| compound | space group | case | method | density of states within about 0.4 eV of the Fermi energy [states/eV per atom] |
|---|---|---|---|---|
| K3Sb2 | C2/c | - | r2SCAN | 0.692 |
| Ti₂ZrMoSe₇Te | Pm | - | r2SCAN-L | 0.496 |
| Pd₂₅Ge₉ | P-3 | - | TASK | 0.387 |
| Y₃Zn₂Al₃ | Cmcm | neutral Al-on-Zn antisite (Al_Zn), 48-atom cell | HSE06 | 0.537 |